When KPN2 (space group I-42d) is calculated with AFQMC on the volume (with the RPA's size correction and r²SCAN's curve), the auxiliary-field QMC bulk modulus B is 155 GPa and the AFQMC atomic volume is 12.30 Å^3/atom.